First-principles data

LaSi2Sb [P4/mmm] was studied in HSE06 hybrid DFT, where its maximum phonon frequency at Γ (simulation cell) equals 227.0 cm⁻¹. Within DFT (PBEsol), orthorhombic Ni-In-Sn compound Ni2InSn [#63] is found to have an elastic-constant Debye temperature TD of 247.3 K. cubic Ni-Ir compound NiIr3 [#221] was studied in r²SCAN+SOC, where its max. atomic spin moment ms equals 0.826 μB and its max. abs. orbital moment on a single atom equals 0.079 μB. Within r2SCAN meta-GGA, orthorhombic rubidium gold bromide Rb4AuBr3 [#65] is found to have a maximum phonon frequency at Γ (simulation cell) of 92.03 cm⁻¹.